{"compound": "Ba5Se4Te", "space_group": "Immm", "method": "DFT (PBEsol)", "static ε_r": 14}
{"compound": "La3ScS", "space_group": "Pm-3m", "method": "DFT (PBEsol)", "remark": "without LO-TO splitting", "ω_max(Γ) [cm-1]": 340}
{"compound": "CLaSi2V2", "space_group": "P4/mmm, no. 123", "system": "in the LaMo2Si2C lattice", "method": "PBEsol+SOC", "electronic density of states near the Fermi level (within about 0.2 eV) [states/eV per atom]": 0.763}
{"compound": "BeC2", "space_group": "P42/mnm, no. 136", "method": "evGW0@r2SCAN", "theoretical E_gap [eV]": 3.2}
{"compound": "B8InTa3", "space_group": "P6/mmm, no. 191", "method": "DFT (PBEsol)", "remark": "without LO-TO splitting", "ω_max(Γ) [cm-1]": 847}
{"compound": "GeMgS4Zn", "space_group": "I-4, no. 82", "system": "+1.2% strain applied along the [110] axis", "method": "DFT (PBEsol)", "remark": "without LO-TO splitting", "ω_max(Γ) [cm-1]": 381}
{"compound": "LiTlS2", "space_group": "P-4m2", "method": "r2SCAN meta-GGA", "calculated density [g/cm^3]": 4.851, "mean nearest-neighbor separation [Å]": 2.453, "cell length a [Å]": 4.063, "cell parameter along the c axis [Å]": 5.712, "average Tl-site bond length (4 nearest neighbors) [Å]": 2.548}
{"compound": "LiS5Se3", "space_group": "P1, no. 1", "method": "HSE06+D3(BJ)", "mean atomic volume [A^3/atom]": 21}
{"compound": "GeV", "space_group": "P213, no. 198", "method": "LAK", "mean atomic volume [A^3/atom]": 15}
{"compound": "AgO2Pd", "space_group": "Pmmm, no. 47", "method": "PET-OMAD-S (machine-learned potential)", "mean atomic volume [A^3/atom]": 13}
{"compound": "GaNiW", "space_group": "P-62m, no. 189", "method": "HSE03", "electronic density of states near the Fermi level (within about 0.2 eV) [states/eV per atom]": 0.764}
{"compound": "Mo3Nb5", "space_group": "P4/mmm, no. 123", "method": "HISS", "electronic density of states near the Fermi level (within about 0.2 eV) [states/eV per atom]": 0.731}
{"compound": "Bi2O6ZnZr", "space_group": "R3, no. 146", "method": "LDA+U", "theoretical E_gap [eV]": 3.0}
{"compound": "Rh3RuSr8", "space_group": "Pm-3m, no. 221", "method": "DFT (PBEsol)", "ΔH_f [eV atom⁻¹]": 0.1}
{"compound": "Bi2Se3", "space_group": "R-3c", "method": "r2SCAN meta-GGA", "calculated density [g/cm^3]": 6.906, "mean nearest-neighbor separation [Å]": 2.928, "cell length a [Å]": 7.440, "cell parameter along the c axis [Å]": 19.71, "average Se-site bond length (4 nearest neighbors) [Å]": 2.943, "observed": "Bi2Se3 (tetradymite, R-3m): density = 7.51 g/cm³"}
{"compound": "F6SrZn2", "space_group": "P-31m, no. 162", "method": "PET-MAD-S 1.6 (machine-learned potential)", "C44 [GPa]": 38.53, "Hill-averaged Poisson ratio": 0.338, "longitudinal wave speed c_L in a polycrystal [km s⁻¹]": 5.043, "shear sound speed (polycrystalline) [km s⁻¹]": 2.494, "Debye temperature from elastic wave velocities [K]": 344.5}